ωB97M-V//PBE0-D3(BJ) run on gas-phase reaction [Al(SiH3)3]2 → 2 Al(SiH3)3 (remark: not checked against measurements) finished: Gibbs free energy of reaction at 298 K and 1 bar = 56 kJ/mol, Gibbs free energy of reaction at 500 K and 1 bar = 15 kJ/mol, Gibbs free energy of reaction at 700 K and 1 bar = -24 kJ/mol